Simulation summary

formula & symmetry & case & method & remark & overall reaction energy per removed atom [eV] \\
\hline
PbF₂ (bulk) & Fm-3m & etch reaction PbF2(s) + 2 CH3OH(g) → Pb(OCH3)2(g) + 2 HF(g) & RPBE//r2SCAN+rVV10 & only r2SCAN+rVV10 has a lab check's verdict & 2.51 \\
MgO (bulk) & Fm-3m & etch reaction MgO(s) + 2 CH3SH(g) → Mg(SCH3)2(g) + H2O(g) & ωB97M-V//r2SCAN+rVV10 & only r2SCAN+rVV10 has a lab check's verdict & 3.30 \\
HfF₄(100) slab with one more HfF₄ unit & - & reaction Hf* + 4 F* + CH3OH(g) → HfF3(OCH3)(g) + HF(g) at the added Hf atom (originally bonded to 6 F), in-plane supercell area: 1.52 nm2 & RPBE//r2SCAN+rVV10 & r2SCAN+rVV10 missed its lab check on which materials etch & 0.29 \\
MgF₂ (110) & - & reaction Mg* + 2 F* + Htfac(g) → Mg vacancy + MgF(tfac)(g) + HF(g) (tfac = trifluoroacetylacetonate) at a top Mg atom (originally bonded to 5 F), in-plane supercell area: 1.58 nm2 & ωB97M-V//r2SCAN+rVV10 & r2SCAN+rVV10 missed its lab check on which materials etch & 5.06 \\